Computed values

compound & symmetry & case & functional & remark & result \\
\hline
cubic BAs & F$\bar{4}$3m & Cu-on-B substitution, net spin 2 μB at charge 0 and 1 μB at charge -1 & DD-r²SCAN & the spin is unsure; such values missed their lab check & vertical emission energy for radiative electron capture at charge state 0 1.34 eV; vertical photoionization energy for electron emission from charge state -1 1.51 eV; vertical emission energy for recombination of a valence band hole with the defect in charge state -1 0.37 eV; vertical photoionization energy for hole emission from charge state 0 0.55 eV \\
monoclinic HfO$_2$ & P2$_1$/c & pair made of a Ta-on-Hf substitution and a N-on-O substitution, charge -1, spin 1/2, on the O site with 4 Hf at a mean 2.20 Å, about C1 symmetry, nucleus: Hf with 6 O at 2.06 to 2.26 Å and 1 N at 2.11 Å, 3.48 Å from the atom with the most spin & hybrid DFT (HSE06) & hardly checked against measurements for such a metal; the isotropic part lacks core polarization & ¹⁷⁷Hf A-tensor eigenvalue of smallest magnitude 19.5 MHz; hafnium-177 hyperfine interaction tensor eigenvalue with the middle absolute value 21.0 MHz; ¹⁷⁷Hf HFC principal value A$_{ii}$ (greatest in magnitude) 21.6 MHz \\
amorphous InGaZnO_x (In/Ga/Zn molar ratio 1/1/4) & - & In atom (neighbours O at 2.10, 2.11, 2.12, 2.15 and 2.23 Å; nearest metal Zn at 2.98 Å; 4.83 Å from the defect) at an O vacancy holding one H (charge 0; as H on metal; the missing O was bonded to 1 Ga and 2 Zn; nearest metals Zn at 1.7 Å, Ga at 1.8 Å, Zn at 2.1 Å, Zn at 3.1 Å and Zn at 3.2 Å) & LAK on r²SCAN geometries & not checked against measurements; a learned potential made the glass; it may ionize in a larger cell; the isotropic part lacks core polarization; this form is never the stable one in HSE06 & isotropic hyperfine parameter a for In-115 122 MHz; principal value of A(¹¹⁵In) with the smallest magnitude 120 MHz; intermediate-magnitude principal value of the ¹¹⁵In hyperfine tensor 120 MHz; ¹¹⁵In hyperfine interaction along the principal axis of strongest coupling 128 MHz \\
AlN & - & vanadium-on-Al substitution, charge -1, spin 3/2, about C1 symmetry, nucleus: Al with 4 N at 1.85 to 1.91 Å, 3.03 Å from the atom with the most spin, mean of 2 alike & DD-PBE0 on HSE06 geometries & - & ²⁷Al C$_Q$ -2.02 MHz; Voronoi atomic spin population ρ 0.005 electrons \\
GaP & - & Li-on-Ga substitution, charge -2 & DFT (r2SCAN) & such values missed their lab check, which had only other elements; one k-point can split like atoms by about 0.3 eV & mean initial-state P 2p binding energy shift of 4 atoms at 2.3 Å from the defect centre, relative to the pristine crystal -1.40 eV; mean initial-state Ga 2p binding energy shift of 11 atoms at 3.8 Å from the defect centre, relative to the pristine crystal -0.69 eV \\
Ag monomer at a close-packed step on Ni(100) & - & - & transition-state theory on RPBE & the same calculation in r2SCAN+rVV10 missed its lab check on barriers & on-terrace surface-diffusion hopping rate per path at 25 °C 9.1e+06 s⁻¹; on-terrace surface-diffusion hopping rate per path at 100 °C 1.1e+08 s⁻¹; on-terrace surface-diffusion hopping rate per path at 250 °C 1.8e+09 s⁻¹; on-terrace surface-diffusion hopping rate per path at 400 °C 8.4e+09 s⁻¹ \\
hydroxylated α-Al2O3(0001), with 15.3 bridging OH per nm² & - & reaction O-H* + O-ZrCl3* → (O)2ZrCl2* + HCl (later ligand exchange; following O-H* + ZrCl4 → O-ZrCl3* + HCl; the grafted Zr is bonded to one O and two OH of the surface), 1.37 nm² cell & rev-vdW-DF2//r²SCAN+rVV10 & not checked against measurements & best-site reaction energy, products separated 1.45 eV \\
amorphous gallium-zinc oxide (5:1 Ga:Zn) & - & O atom (bonded to 2 Ga and 1 Zn; 3.51 Å from the defect) at interstitial H (charge -1; as a hydroxyl; nearest metals Ga at 2.3 Å, Ga at 2.6 Å, Ga at 2.7 Å, Zn at 3.0 Å and Ga at 3.2 Å) & DFT (r2SCAN) & such values missed their lab check; a learned potential made the glass; metals trap two of the electrons; includes a lasting rearrangement of the glass & NQCC C_Q for ¹⁷O 4.37 MHz; electric field gradient asymmetry parameter 0.32 \\
ZrHfO$_4$ & Pc & pair made of a Si-on-Hf substitution and a N-on-O substitution, polar orthorhombic phase, Hf and Zr in alternate (001) planes, charge +2, spin 1/2, on the O site with 2 Hf and 2 Zr at a mean 2.19 Å, about C1 symmetry, nucleus: O with 1 Si at 1.64 Å, 1 Hf at 2.16 Å and 1 Zr at 2.41 Å, 2.54 Å from the atom with the most spin & hybrid DFT (HSE06) & - & atomic p spin population ρ$_p$ (PAW sphere) 0.013 electrons \\
a free-standing (101) film of 6 cation layers cut from tetragonal (P42/nmc) ZrO2 & - & indexed on a 3.6 × 3.6 × 5.2 Å cell, with 2 H2O taken up on each face, doped with 2 N for O and 1 O vacancy per 45 Å² cell, dopants in the outermost cation layer & PBEsol on r²SCAN+rVV10 geometries & not checked against measurements & E$_{sol}$ (NH$_3$ in, H$_2$O out) 1.122 eV per N \\
O impurity in a Σ5(001) twist boundary of FCC Ir & - & 1.35 solute atoms per nm² & DFT-PBEsol & the same calculation in r2SCAN missed its lab check & strongest-binding-site segregation energy, relative to the most stable site in bulk Ir (negative if bound) -1.49 eV \\
BN & F-43m & Be on B's site next to a vacancy of N, charge +1, spin 1/2, about C3v symmetry, nucleus: B with 4 N at 1.52 to 1.59 Å, 2.58 Å from the atom with the most spin, mean of 6 alike & PBEsol on HSE06 geometries & - & a$_{iso}$(¹¹B) 1.09 MHz; dipolar hyperfine coupling T of ¹¹B (A∥ = a$_{iso}$ + 2T) 0.57 MHz; ¹¹B quadrupolar coupling constant C$_Q$ 0.51 MHz; Voronoi atomic spin population ρ 0.002 electrons \\